Calculated properties

Formula & Symmetry & Case & Functional & Remark & Result \\
\hline
TiCoNi$_4$Al$_4$ & Cm, #8 & - & SevenNet-l3i5 (machine-learned potential) & - & bulk modulus 161 GPa \\
Pd2Al & - & (001) film, about 15 Å thick, with Pt for the outermost Pd & PBEsol & - & mean distance to the nearest neighbour 2.557 Å; height between the outermost atoms 12.95 Å; distance from a replaced site to the nearest atom of the rest of the film 2.532 Å \\
Ga$_2$Al$_4$As$_3$Sb$_3$ & Pm, #6 & neutral Al antisite on the As site (AlAs) (site 1 of 3), 24-atom supercell, referenced to the pure elements & PET-OMat-S (machine-learned potential) & - & defect formation energy 2.12 eV \\
ScSe & P6$_3$/mmc, #194 & I atom occupying a Se lattice site (ISe) (site 1 of 2), 1 out of 16 & mBEEF & - & density of states within about 0.4 eV of the Fermi level 0.552 states/eV per atom \\
Sc$_3$VO$_6$ & R3, #146 & - & r2SCAN & - & volume 11.3 Å³/atom \\
Mo$_6$AgSe$_8$ & R$\bar{3}$, #148 & neutral Ag antisite on the Se site (AgSe) (next to 1 Ag and 3 Mo), 30-atom supercell, referenced to the pure elements & HSE06 & doubtful: it includes the strain energy of another functional's geometry & defect formation energy 2.41 eV \\
wolframite-type GaTaO$_4$ & P2/c, #13 & Cr atom occupying a Ta lattice site (CrTa), 1 out of 8 & r²SCAN+rVV10 & - & net spin moment of the cell 1 μB; largest spin moment on one atom 0.883 μB \\
Lu$_2$Pt(001) surface & Pnma, #62 & film 12.7 angstroms in thickness & PET-OMat-S (machine-learned potential) & - & surface energy 0.86 J/m2 \\
ordered AgAl$_{0.5}$Ga$_{0.5}$STe & C2, #5 & - & AM05 & - & volume 25.5 Å³/atom \\
CuAu-ordered CuInS$_2$ & P$\bar{4}$m2, #115 & Mo atom occupying an In lattice site (MoIn), 1 out of 8 & r2SCAN & - & lattice constant a 3.929 Å; lattice constant c 5.426 Å; mean distance from the doped site to its 4 nearest neighbours 2.328 Å; change in volume per atom -1.279 % \\
Cd3Zn5Se4Te4 & R3m & S substituting for Se (site 4 of 4), 1 in 12 & LDA & doubtful: it includes the strain energy of another functional's geometry & substitution energy -0.28 eV \\
PdSnSe$_4$ & - & 2D form & HSE06 & - & computed widest gap near the Fermi level 1.219 eV; computed gap between filled and empty levels 1.219 eV \\
antifluorite Rb$_2$O(110) surface & - & film 14.2 angstroms in thickness & r²SCAN+SOC & - & surface energy 0.30 J/m2 \\
LaAuSn(110) surface & F$\bar{4}$3m, #216 & film 9.7 angstroms in thickness & TASK & - & computed band gap 0.27 eV \\
TaSn2S2Se4 & C2/m & - & rev-vdW-DF2 & - & energy of formation -0.52 eV/atom \\
Nb4SeS7 & P3m1 & - & rVV10 & - & volume 20.3 Å³/atom \\